DFT results

Compound & System & Functional & Remark & Result \\
\hline
interstitial O$_2$ molecule in a-InZnO with In:Zn = 1:2 & at a site beside a void where it rests at charge 0 as a triplet O2 molecule, with O bonded to Zn at 2.25 Å, Zn at 2.41 Å, and O bonded to no metal, Fermi level at the conduction band minimum, against O2 gas & DFT (r2SCAN) & a learned potential made the glass; not checked against measurements, and a related check on crystals missed; without dispersion; one site in one model & defect formation energy E^f[X^q] for q = -2 0.32 eV \\
atomic Si adsorbed on Ni-terminated δ-Ni2Si(100) (axes b < a < c) precovered with 3.8 SiCl per nm² & 1.05 nm² cell & r2SCAN+rVV10//rev-vdW-DF2 & the same calculation in rev-vdW-DF2 missed its lab check on clean surfaces & formation energy referenced to gas-phase SiH$_4$ and H$_2$ -0.64 eV \\